Calculated properties

| formula | symmetry | case | theory | thickness for an optical density of 3 at 193 nm [nm] | film's refractive index n at 193 nm | film's extinction coefficient k at 193 nm |
|---|---|---|---|---|---|---|
| Bi4WO8Te | Pnc2 | gap: HSE06 | r2SCAN with the gap of HSE06, with independent particles | 56 | 1.94 | 1.90 |
| HgTaSeS | Pc | gap: HSE06 | r2SCAN+rVV10, with independent particles | 52 | 2.02 | 2.04 |
| PaB₁₂ | Fm-3m | gap: HSE06 | r2SCAN, with independent particles | 65 | 2.84 | 1.57 |
| YAlGe | Cmcm | gap: HSE06 | r2SCAN, with independent particles | 44 | 1.19 | 2.50 |
| La2HPO2 | Cmcm | gap: HSE06 | r2SCAN+D4 with the gap of HSE06, with independent particles | 87 | 2.61 | 1.18 |
| Ta₂ReRh | Fm-3m | gap: HSE06 | r2SCAN, with independent particles | 35 | 2.03 | 3.00 |
| BaLaIr₃Ge₅ | P4mm | gap: HSE06 | r2SCAN, with independent particles | 51 | 1.83 | 2.08 |
| Nb₂VBi | P4₂/mmc | gap: HSE06 | r2SCAN, with independent particles | 46 | 1.83 | 2.33 |
| HfTiPt₄Zn₂ | P4/mmm | gap: HSE06 | PBEsol, with independent particles | 49 | 1.70 | 2.19 |
| BaRh2Ir2Si4 | C2/m | gap: HSE06 | r2SCAN, with independent particles | 65 | 1.93 | 1.62 |
| ScHf₂Ir₂PtBiSb₂ | Imm2 | gap: HSE06 | r2SCAN with the gap of HSE06, with independent particles | 40 | 2.27 | 2.61 |
| W₄Al₃B₄ | Immm | gap: HSE06 | PBEsol, with independent particles | 39 | 2.32 | 2.64 |
| BaBi₂O₄ | C2/m | gap: HSE06 | r2SCAN+rVV10 with the gap of HSE06, with independent particles | 88 | 2.22 | 1.18 |
| TiWO₂ | Pmn2₁ | gap: HSE06 | r2SCAN, with independent particles | 59 | 1.86 | 1.79 |
| Sc₃TiRh₄AsTe₃ | P-42m | gap: HSE06 | r2SCAN with the gap of HSE06, with independent particles | 52 | 2.04 | 2.04 |
| BaRe2Os2Si4 | C2/m | gap: HSE06 | r2SCAN, with independent particles | 53 | 1.90 | 2.00 |
| IrPdIn₂ | Fm-3m | gap: HSE06 | r2SCAN, with independent particles | 48 | 2.29 | 2.18 |
| Nb₅SiBi₂ | I4/mcm | gap: HSE06 | r2SCAN, with independent particles | 39 | 2.06 | 2.66 |
| Ta₂IrAl₃ | P6₃/mmc | gap: HSE06 | PBEsol, with independent particles | 48 | 2.04 | 2.18 |